Calculated properties

Task: estimate the TM result for Mg2ZnS2Se in Cmc21.
Answer: mean electron mass 0.22 m_e